First-principles data

| crystal | symmetry | system | method | remark | result |
|---|---|---|---|---|---|
| cubic rocksalt (B1) AlN with 12.5% boron substitution on the cation sublattice | - | zero stress, one Al42B6N48 special quasirandom structure (SQS) | PBEsol | not checked against measurements | unit-cell edge length a 4.054 angstrom |
| WO(NH2)2⁻(g) → WO(NH2)⁻(g) + NH2(g) | - | - | ωB97M-V//ωB97X-D3(BJ) | not checked against measurements; a ground state's spin is unsure | dissociation energy D_0 3.84 eV |
| adsorbed TiCl4 on Al-terminated Al3Ti(110) | - | - | detailed balance with unit sticking on optB88-vdW//rev-vdW-DF2 | the same calculation in rev-vdW-DF2 missed its lab check on binding energies | log₁₀ of the desorption rate coefficient in s⁻¹ at 200 °C -7.2; log₁₀ of the desorption rate coefficient in s⁻¹ at 300 °C -3.0; log₁₀ of the desorption rate coefficient in s⁻¹ at 400 °C 0.0 |
| an isolated pair of neutral Sr and Te atoms | - | lowest electronic state found, relative to the separate atoms | scalar-relativistic ωB97M-V | not checked against measurements | interatomic potential at 1.3 Å 83.03 eV; interatomic potential at 1.4 Å 57.93 eV; interatomic potential at 1.5 Å 40.32 eV; interatomic potential at 1.6 Å 28.25 eV; interatomic potential at 1.8 Å 13.62 eV; interatomic potential at 2 Å 5.429 eV |
| HfZrO4 | Pc | Hf-site W paired with the Zr vacancy, ordered alloy, lowest-energy configuration for each charge state | DD-r2SCAN | not checked against measurements | relaxation volume (charge state -2, electron reservoir at the VBM) 5.4 Å³; relaxation volume in charge state -2 with the Fermi level at the conduction band minimum 1.1 Å³; dΔE_f/dε for (001) in-plane biaxial strain (positive in tension), q = -2, ε_F = 0 at the VBM -63 meV/%; slope of defect formation energy vs. tensile strain, uniaxial stress along [100], charge -2, Fermi level at the valence band edge -25 meV/% |
| the gas-phase dissociation ZrF4(C2H4)⁺ (in loosely held pieces) → ZrF3(C2H4) + F⁺ | - | - | ωB97M-V//ωB97X-D3(BJ) | not checked against measurements | dissociation energy D_0 13.33 eV |
| OH-terminated amorphous TiO2 (4.1 OH nm⁻²) | - | reaction O-[C6H11]* + Hf(NMe2)4 → O-Hf(NMe2)3* + [C6H11]NMe2 (Hf(NMe2)4 = tetrakis(dimethylamido)hafnium) at a full inhibitor layer of 3-hexyne (bound by hexyne + H* → C6H11*; 2.7 per nm²), less one molecule per cell,, 1.46 nm² supercell | r2SCAN+rVV10 | one patch of a glass that a learned potential made | r‡(C–N) for the reacting atoms 2.10 angstrom; r‡(Hf–O) for the reacting atoms 2.27 angstrom; r‡(C–O) for the reacting atoms 1.39 angstrom; r‡(Hf–N) for the reacting atoms 2.28 angstrom |
| wurtzite GaN with 6.25% Ca on the cation sublattice compensated by V_N on 2.08% of N sites | - | zero stress, one Ga45Ca3N47 special quasirandom structure (SQS) | r2SCAN+rVV10 | - | mean atomic charge of Ga from Bader analysis 1.65 e; mean atomic charge of Ca from Bader analysis 1.45 e; mean atomic charge of N from Bader analysis -1.67 e |
| CHCC(O)CCHCHC_ads on iridium (111) | - | - | rev-vdW-DF2 | - | net adsorbate charge (Bader partitioning of the electron density) -0.83 e; ΔΦ (after minus before adsorption) at one adsorbate per 1.03 nm² -0.10 eV; largest harmonic frequency of the adsorbed species 3042 cm⁻¹ |
| cubic In2O3 | - | In-site Ga, In site with S6 symmetry, neutral charge state, defect concentration 1 × 10²⁰ cm⁻³ | r2SCAN + T-matrix and Boltzmann transport | this method missed its lab check | lattice thermal conductivity κ_L at room temperature for a boundary mean free path of 20 nm 3.71 W m⁻¹ K⁻¹; lattice thermal conductivity κ_L at room temperature for a boundary mean free path of 100 nm 6.22 W m⁻¹ K⁻¹; lattice thermal conductivity κ_L at room temperature for a boundary mean free path of 1000 nm 10.5 W m⁻¹ K⁻¹ |
| Si–N bond cleavage by aqueous HF2⁻ in the silicon nitride cluster model Si(NH2)F2-NHSiH3 | - | 3 extra explicit H2O, [etchant] = 1 M, associative pathway | DLPNO-CCSD(T)/CBS//B3LYP-D4 plus ωB97M-V/SMD solvation | this method missed its lab check | free energy of the pre-reaction complex with respect to the isolated reactants at 25 °C 28.2 kJ mol⁻¹; free energy of TS1 (Si–F formation with H transfer) relative to the isolated reactants at 25 °C 36.3 kJ mol⁻¹; free energy of intermediate 1 (adduct) at 25 °C with respect to the separated reactants -3.1 kJ mol⁻¹; G(TS2, 2 H transfers) − G(separated reactants) at 25 °C 34.2 kJ mol⁻¹; free energy of intermediate 2 (an adduct) with respect to the isolated reactants at 25 °C -8.3 kJ mol⁻¹; G(product complex) − G(separated reactants) at 25 °C -94.8 kJ mol⁻¹ |
| 4H-SiC | P63mc | Mg on Si's site next to interstitial C, 4H polytype, charge -2, Cs symmetry, local vibrational mode: the 2nd highest of 3, mainly a stretch of Si-C | RPBE at r2SCAN's lattice | may lie within the host's longitudinal optical band | vibrational frequency in the harmonic approximation 957 cm⁻¹ |